Calculated properties

According to DFT-HSE06, Al$_5$C$_3$N [P6$_3$/mmc] has a computed least direct gap of 3.07 eV.
At the DFT-HSE06 level, K$_3$Cu$_3$P$_2$ [R-3m] shows a computed least direct gap of 2.08 eV.